DFT results

Q: What does LAK on r2SCAN geometries give for an O atom (bonded to 2 In and 1 Ga; 2.57 Å from the defect) at an O vacancy holding one H (charge -1; as H on metal; the missing O was bonded to 2 In and 1 Ga; nearest metals Ga at 1.7 Å, In at 2.6 Å, Ga at 3.2 Å, Zn at 3.3 Å and In at 3.5 Å) in amorphous InGaZnO4 of low density (4.75 g/cm³) (remark: such values missed their lab check; a learned potential made the glass; it may ionize in a larger cell; metals trap two of the electrons, and in HSE06 such forms are almost never as stable as charge +1)?
A: The ¹⁷O QCC (C_Q) is 4.75 MHz.

Task: estimate the LAK on r2SCAN geometries result for an O atom (bonded to 1 In and 2 Ga at 1.85 to 2.10 Å) in In-Ga-O in the amorphous phase (In:Ga at. ratio 1:1) (non-defective cell, melt-quench realization 3) (remark: such values missed their lab check; a learned potential made the glass).
Answer: ¹⁷O QCC (C_Q) 5.26 MHz